We ran hybrid DFT (HSE06) on the complex formed by Ge at the Y position and N at the O position (Ge_Y–N_O) in cubic yttrium sesquioxide (Ia3̄) (charge +3, spin 1/2, on the Y site with 6 O at a mean 2.28 Å, about C1 symmetry, nucleus: O with 1 N at 1.35 Å and 3 Y at 2.42 to 2.69 Å, 1.35 Å from the atom with the most spin) and found that its isotropic ¹⁷O hyperfine constant A_iso is -23.6 MHz, its ¹⁷O dipolar hyperfine coupling T (A∥ = a_iso + 2T) is -41.7 MHz, its CQ(¹⁷O) is -11.8 MHz, its EFG asymmetry (Vxx − Vyy)/Vzz is 0.72, its Voronoi spin population of the atom is 0.230 electrons and its integrated s spin density inside the atomic PAW sphere is 0.004 electrons.
When Hf on Ga's site next to Li on Ga's site in β-Ga2O3 (C2/m) (charge +1, spin 1, on the Ga site with 4 O at a mean 1.84 Å and the Ga site with 6 O at a mean 2.00 Å, about C1 symmetry, nucleus: O with 1 Li at 1.94 Å and 2 Ga at 2.01 to 2.02 Å, with the most spin) is calculated with DD-PBE0 on HSE06 geometries, the isotropic ¹⁷O hyperfine constant A_iso is -24.9 MHz, the ¹⁷O dipolar hyperfine coupling T (A∥ = a_iso + 2T) is -67.5 MHz, the CQ(¹⁷O) is -14.9 MHz and the Voronoi spin population of the atom is 0.929 electrons.